Simulation summary

C16H6O8Pb2 (C2/m); r2SCAN+rVV10 and r2SCAN; frequency of the most intense IR-active phonon 1518 cm⁻¹; intensity of the strongest IR band 4282 km/mol; total integrated IR intensity 13802 km/mol; highest LO frequency of the IR-active modes 3215 cm⁻¹
fenaksite (KNaFeSi4O10); r2SCAN+U and HSE06; frequency of the most intense IR-active phonon 1016 cm⁻¹; intensity of the strongest IR band 1816 km/mol; total integrated IR intensity 10870 km/mol; highest LO frequency of the IR-active modes 1183 cm⁻¹
Sr4CrTaO8 (Cmmm, no. 65); r2SCAN+U and HSE06; frequency of the most intense IR-active phonon 387 cm⁻¹; intensity of the strongest IR band 2656 km/mol; total integrated IR intensity 13101 km/mol; highest LO frequency of the IR-active modes 769 cm⁻¹
BaCaZnSe3 (Cmcm, no. 63); r2SCAN+rVV10 and r2SCAN; frequency of the most intense IR-active phonon 146 cm⁻¹; intensity of the strongest IR band 215 km/mol; total integrated IR intensity 1245 km/mol; highest LO frequency of the IR-active modes 260 cm⁻¹